BaAgAuGeS4 (#5) / r2SCAN and r2SCAN+rVV10 / static dielectric constant κ 11.5
KSCN (#57) / r2SCAN meta-GGA / static dielectric constant κ 5.6; vs observed: static permittivity 7.9 (298 K, at 2 MHz)
Rb2Pd3Se4 (Fddd) / r2SCAN and r2SCAN+rVV10 / static dielectric constant κ 9.9
Li2CeP2 (#164) / r2SCAN meta-GGA / static dielectric constant κ 22.3
BaSn(AsO4)2 (#12) / r2SCAN meta-GGA / static dielectric constant κ 12.4
ZnFeRhO4 (Imma) / r2SCAN+U and HSE06 / static dielectric constant κ 13.4
Na3BiMg2O6 (C2/m) / r2SCAN meta-GGA / static dielectric constant κ 8.8
Cs3AlGe2O7 (#15) / r2SCAN meta-GGA / static dielectric constant κ 7.3